Task: estimate the PBE result for the PdNi (11-20) surface in R-3m (thickness t = 6.7 Å).
Answer: work function 4.53 eV

Q: What does r2SCAN give for the ordered WGe0.5Si0.5 (11-20) surface in P-6m2 (thickness t = 7.8 Å)?
A: The work function is 4.64 eV.

Q: What does WC give for a thin film exposing the (010) face of FeB (thickness ≈ 7 Å)?
A: The work function is 4.74 eV.

Q: What does PBE give for a thin film exposing the (11-20) face of LuScSbBi (thickness ≈ 9 Å)?
A: The work function is 4.04 eV.